DFT results

Within LDA+U, SnPbTi2O6 (I4mm) (remark: doubtful: it includes the strain energy of another functional's geometry) is found to have a ΔE_mix vs. P4mm PbTiO3 and P4mm SnTiO3 of 4.889 meV atom⁻¹.